Simulation summary

With r2SCAN+rVV10, we obtain for antipolar Pbca-HfO2 with 6.25% of the host cations replaced by strontium and 3.12% of the oxygen sites left vacant to compensate (lattice-matched to the polar phase's (001) plane under 0% biaxial strain, own minimum-energy orientation, cation disorder from a single Hf30Sr2O62 SQS) an effective coordination number around Sr of 7.1, an average length of bonds to Sr of 2.514 Å, an effective coordination number around Hf of 6.6, an average length of bonds to Hf of 2.127 Å, an effective coordination number around O of 3.3 and an average length of bonds to O of 2.129 Å.